Calculated properties

## Pt (001) bonded to diamond-structured C (110)
r2SCAN+rVV10 results
remark: this method failed its lab check
interfacial cleavage energy: 4.55 J/m2
W_adh (upper limit 2 × metal surface energy): 4.55 J/m2
Young contact angle θY: 35 degrees
measured: Pt on C (graphite): work of adhesion = 1.83 J/m² (2073 K, liquid metal, contact angle)

## cubic Ir (111) grown on cubic Fe (111)
r2SCAN+rVV10 results
work of separation (WoS): 4.70 J/m2
minimum atom–atom distance between film and substrate: 2.41 Å
ΔΦ (film relative to the substrate): 1.80 eV

## rhombohedral Ba₂BiSbO₆ (101̄4) grown on tetragonal LaOF (100)
r2SCAN+rVV10 results
work of separation (WoS): 1.09 J/m2
minimum atom–atom distance between film and substrate: 2.41 Å
dipole-induced potential shift at the interface: 1.34 eV

## InOCl (2L)
r2SCAN+rVV10 results
reversible work of separation per unit interface area: 0.205 J/m2
interfacial shear stiffness: 17.9 GPa/nm
gap between the layers' outermost nuclei: 2.492 Å

## trigonal SrMg₂Bi₂ (101̄1) grown on tetragonal BaTe₂ (100)
r2SCAN+rVV10 results
work of separation (WoS): 0.53 J/m2
minimum atom–atom distance between film and substrate: 2.77 Å
dipole-induced potential shift at the interface: -0.68 eV

## Ru (0001) bonded to TaSi₂ (0001)
r2SCAN+rVV10 results
remark: this method failed its lab check
interfacial cleavage energy: 5.18 J/m2
W_adh (upper limit 2 × metal surface energy): 5.18 J/m2
Young contact angle θY: 53 degrees

## tetragonal Pd₄S (110) grown on orthorhombic PbO (100)
r2SCAN+rVV10 results
remark: this method failed a lab check: work of separation
work of separation (WoS): 1.24 J/m2

## cubic LaSb (100) grown on trigonal SnS₂ (0001)
r2SCAN+rVV10 results
remark: this method failed a lab check: work of separation
work of separation (WoS): 0.61 J/m2

## I-43m Ca4Al6O13(100) on R-3m KLaS2(10-14)
r2SCAN+rVV10 results
work of separation (WoS): 1.03 J/m2
minimum atom–atom distance between film and substrate: 2.28 Å
dipole-induced potential shift at the interface: -0.38 eV

## Sc (0001) bonded to tetragonal zirconia-structured HfO₂ (101)
r2SCAN+rVV10 results
remark: this method failed its lab check
interfacial cleavage energy: 2.17 J/m2
W_adh (upper limit 2 × metal surface energy): 2.17 J/m2
Young contact angle θY: 63 degrees

## tetragonal RuO₂ (100) grown on cubic BP (110)
r2SCAN+rVV10 results
remark: this method failed a lab check: work of separation
work of separation (WoS): 4.57 J/m2

## hexagonal Cd (101̄0) grown on tetragonal ZnGeP₂ (101)
r2SCAN+rVV10 results
remark: this method failed a lab check: work of separation
work of separation (WoS): 1.08 J/m2

## cubic Sr₃BiN (110) grown on cubic Lu₂O₃ (110)
r2SCAN+rVV10 results
work of separation (WoS): 0.95 J/m2
minimum atom–atom distance between film and substrate: 2.39 Å
dipole-induced potential shift at the interface: 0.08 eV

## cubic ZrMo₂ (100) grown on monoclinic Ni₃Sn₄ (100)
r2SCAN+rVV10 results
work of separation (WoS): 3.99 J/m2
minimum atom–atom distance between film and substrate: 2.41 Å
ΔΦ (film relative to the substrate): -0.60 eV

## Ni (001) bonded to YF₃ (001)
r2SCAN+rVV10 results
remark: this method failed a lab check: a work of adhesion's change between two substrates
interfacial cleavage energy: 0.90 J/m2
W_adh (upper limit 2 × metal surface energy): 0.90 J/m2
Young contact angle θY: 134 degrees

## rhombohedral HgIn (011̄2) grown on hexagonal NbN (101̄0)
r2SCAN+rVV10 results
work of separation (WoS): 1.21 J/m2
minimum atom–atom distance between film and substrate: 2.34 Å
ΔΦ (film relative to the substrate): -1.53 eV

## tetragonal AlInP₂ (100) [zincblende (110)] grown on trigonal Ba₃MgNb₂O₉ (112̄0)
r2SCAN+rVV10 results
work of separation (WoS): 1.44 J/m2
minimum atom–atom distance between film and substrate: 1.82 Å
dipole-induced potential shift at the interface: 2.12 eV

## R-3m PdCoO2(0001) on R-3m MgB9N(0001)
r2SCAN+rVV10 results
remark: this method failed a lab check: work of separation
work of separation (WoS): 5.39 J/m2

## cubic GaN (110) grown on orthorhombic P (010)
r2SCAN+rVV10 results
work of separation (WoS): 0.82 J/m2
minimum atom–atom distance between film and substrate: 1.82 Å
dipole-induced potential shift at the interface: -1.29 eV

## P42/nmc HfO2(101) on F-43m AgI(110)
r2SCAN+rVV10 results
work of separation (WoS): 0.33 J/m2
minimum atom–atom distance between film and substrate: 2.31 Å
dipole-induced potential shift at the interface: -0.33 eV

## rhombohedral NaHoS₂ (101̄4) grown on orthorhombic PbZrO₃ (100)
r2SCAN+rVV10 results
work of separation (WoS): 0.75 J/m2
minimum atom–atom distance between film and substrate: 2.14 Å
dipole-induced potential shift at the interface: -0.02 eV

## hexagonal MoSe₂ (0001) grown on cubic Cu₂O (111)
r2SCAN+rVV10 results
work of separation (WoS): 0.65 J/m2
minimum atom–atom distance between film and substrate: 2.42 Å
dipole-induced potential shift at the interface: -0.24 eV

## Pt3Sn(111) on ReB2(10−10) (rhenium diboride structure)
r2SCAN+rVV10 results
interfacial cleavage energy: 4.12 J/m2
W_adh (upper limit 2 × metal surface energy): 3.42 J/m2
Young contact angle θY: 0 degrees
interface distance d_int: 1.98 Å

## Au(111) on CaTiO3(001) (orthorhombic perovskite structure)
r2SCAN+rVV10 results
remark: this method failed a lab check: a work of adhesion's change between two substrates
interfacial cleavage energy: 0.72 J/m2
W_adh (upper limit 2 × metal surface energy): 0.72 J/m2
Young contact angle θY: 114 degrees